First-principles data

crystal; space group; system; theory; remark; result
Ru3Zn; P4/mmm; -; HSE06; -; bulk modulus 250 GPa
CaSnS3; Pnma; -; PBEsol; doubtful; static dielectric constant 34.1
NbAu; P21/m; -; PBEsol; -; lowest optical phonon at the zone centre (negative if imaginary) 53.91 cm⁻¹
LuAlO3 (LuAP); P21/m; -; DD-RSH-CAM+SOC; -; theoretical band gap 7.47 eV
HfZrTiS6; R3; -; optB88-vdW; -; volume 21.2 Å³ per atom
SnBrI3; P21; 1 GPa; CAM-B3LYP; -; theoretical smallest direct gap 4.904 eV
MgRuSi2O6; C2/m; -; MACE-MPA-0 (machine-learned potential); -; lowest optical phonon at the zone centre (negative if imaginary) -78.01 cm⁻¹
MgYCu4; F-43m; -; r²SCAN-L; -; volume 15.5 Å³ per atom
LuSc5N6; P-3m1; -; PET-MAD-S 1.6 (machine-learned potential); -; formation energy -2.21 eV per atom
Ca4Co2NiPtN4; Fmmm; -; r2SCAN; -; formation energy -0.71 eV per atom
AlTe (aluminum monotelluride); Fm-3m; cell parameters taken from GaTe; MS2; -; theoretical band gap 0.00 eV
YSc3C2Se2; P3m1; -; HISS; doubtful; theoretical smallest direct gap 1.614 eV
NaGaSi; P63/mmc; -; PBEsol; -; lowest optical phonon at the zone centre (negative if imaginary) 50.51 cm⁻¹
Ag4Al; Cmmm; -; PBEsol; -; bulk modulus 96 GPa
Ca3BiBrCl2; P4/mmm; -; DD-r²SCANH; -; theoretical band gap 3.31 eV
Ge3Si5; R3m; -0.8% uniaxial strain along [0001]; HSE06; -; "theoretical smallest direct gap 1.480 eV; energy relative to the unstrained cell 0.763 meV/atom; uniaxial stress, positive in tension -1.451 GPa"